DFT results

r2SCAN run on Ti3Pt2Zn in Pmma, No. 51, vanadium replacing titanium (next to 4 Pt, 4 Ti and 4 Zn), 1 out of 12 (remark: doubtful: it includes the strain energy of another functional's geometry) finished: substitution energy = 0.6 eV
r2SCAN run on Ir2Rh in I4/mmm, (100) surface, 4.0 Å film finished: surface energy = 2.9 J/m²
TM run on rutile MgF2 in P42/mnm, (101) surface, 12.8 Å film finished: electron affinity = 2.4 eV
r2SCAN run on ordered GaP0.375As0.625 in R3m, No. 160, neutral V_P defect (site 2 of 3), 48-atom supercell, referenced to the pure elements finished: formation energy = 3.8 eV
HISS+SOC run on Sc3Ir2Sn(110) surface in P4/mmm, No. 123, film 8.8 angstroms in thickness finished: density of states within about 0.2 eV of the Fermi level = 0.493 states/eV per atom
r2SCAN+D4 run on CaPS3 in R-3, No. 148, free-standing 2D crystal, 4 monolayers finished: cleavage energy = 0.2 J/m²
HSE06+D3(BJ) run on ZrNbSn2S8 in Pm, Al substituting for Sn (site 2 of 2), 1 in 8 (remark: doubtful) finished: substitution energy = -1.6 eV
r2SCAN+SOC run on MgHg2STe2 in Cm, P substituting for Te (next to 3 Hg and 1 Mg), 1 in 12 (remark: doubtful: it includes the strain energy of another functional's geometry) finished: substitution energy = 1.3 eV
GAM run on Y2Cu3Al2 in C2/m, No. 12 finished: volume = 19 Å³ per atom
BLYP run on Y2PdGe(110) surface in P21/m, No. 11, film 10.0 angstroms in thickness finished: density of states within about 0.2 eV of the Fermi level = 0.868 states/eV per atom
HSE06 run on SrCaCu4Al6 in P6/mmm, No. 191 finished: computed band gap = 0.0 eV
SevenNet-l3i5 (machine-learned potential) run on CsScUSe5 in Cmcm, No. 63, neutral V_Se defect (5-fold site), 32-atom supercell, referenced to the pure elements finished: formation energy = 0.2 eV
HSE06 run on SrMg5Zn2 in Immm, No. 71 finished: density of states within about 0.4 eV of the Fermi level = 0.416 states/eV per atom
PBEsol run on Ag2Cu2In(10-11) surface in R-3m, No. 166, film 7.5 angstroms in thickness finished: surface energy = 0.7 J/m²
MACE-MPA-0 (machine-learned potential) run on Sc2CoRh3Sn2 in Fmmm, No. 69 finished: bulk modulus = 138 GPa
r2SCAN+D3(BJ) run on tetragonal BaTiO3 in P4mm, No. 99, W_Ti defect, 1 out of 8 (remark: doubtful: the moment doesn't fit the electron count, so bands are partly filled on this k-mesh) finished: net spin moment of the cell = 0.889 μB, largest spin moment on one atom = 0.173 μB
MACE-MPA-0 (machine-learned potential) run on HfPd14Ag in P4/mmm, No. 123, neutral V_Pd defect (site 5 of 5), 32-atom supercell, referenced to the pure elements finished: formation energy = 1.4 eV
r2SCAN-L run on UV2 in Fd-3m, No. 227, La_U defect, 1 out of 8 (remark: doubtful: it includes the strain energy of another functional's geometry) finished: substitution energy = 1.5 eV
HSE12s run on Pd2CuIn in P4/mmm, No. 123, Co_Cu defect, 1 out of 8 (remark: doubtful: the cell isn't fully relaxed) finished: density of states within about 0.4 eV of the Fermi level = 0.215 states/eV per atom, spin polarisation near the Fermi level = -2.04 %, net spin moment of the cell = 2.02 μB, largest spin moment on one atom = 2.097 μB
B3LYP run on Hg in P63/mmc, No. 194 (remark: doubtful) finished: computed widest gap near the Fermi level = 3.319 eV, computed gap between filled and empty levels = 3.319 eV [measured: Hg (solid, R-3m): band gap 0 eV (a metal, no gap)]
r2SCAN run on CaPd2Sb(110) surface in Pnma, No. 62, film 7.8 angstroms in thickness finished: density of states within about 0.2 eV of the Fermi level = 0.557 states/eV per atom
HSE06+D3(BJ) run on RhTe6Cl3 in R-3c, No. 167, neutral V_Te defect, 40-atom supercell, referenced to the pure elements (remark: doubtful: it includes the strain energy of another functional's geometry) finished: formation energy = 1.6 eV
HSE06 run on KCaBiI6(11-20) surface in P312, No. 149, film 7.9 angstroms in thickness finished: ionization potential = 7.0 eV
PBEsol run on Pt4Sn in C2/c, No. 15, neutral V_Sn defect, 30 atoms per supercell finished: density of states within about 0.4 eV of the Fermi level = 0.669 states/eV per atom
r2SCAN+rVV10 run on NaZr2VF11 in C2/m, No. 12, Mo_V defect, 1 out of 4 finished: net spin moment of the cell = 11 μB, largest spin moment on one atom = 2.430 μB
HSE06 run on MnFe2ZnN in P4/mmm, neutral Mn-on-Zn antisite, 30-atom cell finished: density of states within about 0.4 eV of the Fermi level = 0.240 states/eV per atom, spin polarisation near the Fermi level = -54.67 %, net spin moment of the cell = 55.57 μB, largest spin moment on one atom = 4.008 μB
LDA run on Ti2AlC MAX phase, Pt_Al defect, 1 out of 8 (remark: doubtful: it includes the strain energy of another functional's geometry) finished: substitution energy = -0.1 eV
PBEsol run on Ca5NbN4F2 in Amm2, No. 38, neutral V_F defect, 36 atoms per supercell finished: density of states within about 0.4 eV of the Fermi level = 0.144 states/eV per atom
HSE06 run on WPtAl in I-4m2, No. 119, neutral V_W defect (next to 6 Al, 4 Pt and 2 W), 24-atom supercell, referenced to the pure elements (remark: doubtful: it includes the strain energy of another functional's geometry) finished: formation energy = 1.3 eV
SevenNet-0 (machine-learned potential) run on MgScNO in P4/mmm, neutral Mg vacancy, 32-atom cell, from the pure elements finished: formation energy = 2.5 eV
PBEsol run on K2CaSn2S4(010) surface in C2/m, No. 12, film 6.0 angstroms in thickness finished: ionization potential = 4.3 eV
HSE06 run on AgCu2BiSe4 in Fmm2, No. 42 finished: volume = 25 Å³ per atom